amorphous InGaZnO4 of low density (4.75 g/cm³), O atom (bonded to 2 In and 1 Zn; to 3 In and 1 Zn without the defect; 3.81 Å from the defect) at interstitial H (charge +1; as a hydroxyl; nearest metals In at 2.5 Å, In at 2.6 Å, In at 2.7 Å, Zn at 2.9 Å and Ga at 3.2 Å)
functional: DFT (r2SCAN)
remark: such values missed their lab check; a learned potential made the glass
quadrupole coupling C_Q of ¹⁷O: 4.31 MHz
field-gradient asymmetry η: 0.58